DFT results

the aqueous cleavage of the Si-O bond of Si(OSiH3)2(NH2)-OSiH3 (a cluster model of silicon oxynitride) by H3PO4, 3 further explicit waters, etchant at 1 mol/L, associative path
functional: ωB97M-V/SMD//B3LYP-D4
remark: this method missed its lab check
electronic energy of the intermediate relative to the separated reactants (adduct): -103.1 kJ/mol

aqueous cleavage of the Si-Br bond of Si(SiH3)3-Br (a cluster model of silicon after a halogen's etch) by HO2⁻ (keeping its O-O bond), 3 additional explicit H₂O, etchant at 1 mol L⁻¹, associative reaction path
functional: ωB97M-V/SMD//B3LYP-D4
remark: this method missed its lab check
electronic energy of the intermediate relative to the separated reactants (adduct): -131.7 kJ/mol